Simulation summary

CuAu-I ordered In$_{0.5}$Ga$_{0.5}$As (P$\bar{4}$m2), carbon on the arsenic site, in the growth that favours it most by r²SCAN+rVV10 with HSE06 band edges → charge-state 0 formation energy (E$_{F}$ at the VB maximum) 2.48 eV, charge-state -1 formation energy (E$_{F}$ at the VB maximum) 2.50 eV